First-principles data

r2SCAN with a full core hole run on amorphous In-Ga-Zn oxide (In:Ga:Zn = 1:3:6), O atom (neighbours Ga at 1.83 Å (which has 4 O), Zn at 1.94 Å (4 O), In at 2.18 Å (5 O)), defect-free, quenched sample 3, 1 eV broadening, energy scale calibrated to ZnO's measured peak (remark: not checked against measurements; a learned potential made the glass) finished: peak cross-section of the O K-edge absorption (1st of 3 peaks) = 0.96 Mb, peak cross-section of the O K-edge absorption (2nd of 3 peaks) = 0.97 Mb, peak cross-section of the O K-edge absorption (3rd of 3 peaks) = 0.32 Mb
r2SCAN with half a core hole run on amorphous In-Ga-Zn-O (In:Ga:Zn = 2:1:1), O atom (neighbours Zn at 2.00 Å (which has 3 O), In at 2.06 Å (5 O), In at 2.11 Å (5 O); 2.92 Å from the defect) at an O vacancy (charge 0; the missing O was bonded to 3 In and 1 Zn; nearest metals Zn at 1.8 Å, In at 1.9 Å, In at 2.1 Å, In at 2.2 Å and In at 3.6 Å), convolved with a 1 eV broadening function, energies calibrated on the observed peak of ZnO (remark: not checked against measurements; a learned potential made the glass; includes a lasting rearrangement of the glass) finished: peak cross-section of the O K-edge absorption (1st of 3 peaks) = 0.82 Mb, peak cross-section of the O K-edge absorption (2nd of 3 peaks) = 0.88 Mb, peak cross-section of the O K-edge absorption (3rd of 3 peaks) = 0.54 Mb
r2SCAN with a full core hole run on amorphous In-Ga-Zn-O (In:Ga:Zn = 10:1:1), O atom (neighbours Ga at 1.89 Å (which has 4 O), Zn at 2.17 Å (4 O), In at 2.18 Å (5 O), In at 2.32 Å (5 O); 2.42 Å from the defect) at an O vacancy (charge +2; the missing O was bonded to 2 In, 1 Ga and 1 Zn; nearest metals Zn at 1.9 Å, In at 2.3 Å, In at 2.5 Å, Ga at 2.5 Å and Ga at 3.6 Å), convolved with a 1 eV broadening function, energies calibrated on the observed peak of ZnO (remark: not checked against measurements; a learned potential made the glass) finished: peak cross-section of the O K-edge absorption (1st of 3 peaks) = 1.04 Mb, peak cross-section of the O K-edge absorption (2nd of 3 peaks) = 0.95 Mb, peak cross-section of the O K-edge absorption (3rd of 3 peaks) = 0.54 Mb
r2SCAN with a full core hole run on InGaZnO4 (amorphous), O atom (neighbours Ga at 1.85 Å (which has 4 O), Zn at 1.97 Å (5 O), In at 2.12 Å (5 O)), pristine structure from quench run 3, 1 eV line broadening, absolute energy scale set by the measured peak of ZnO (remark: not checked against measurements; a learned potential made the glass) finished: peak cross-section of the O K-edge absorption (1st of 3 peaks) = 1.16 Mb, peak cross-section of the O K-edge absorption (2nd of 3 peaks) = 0.63 Mb, peak cross-section of the O K-edge absorption (3rd of 3 peaks) = 0.48 Mb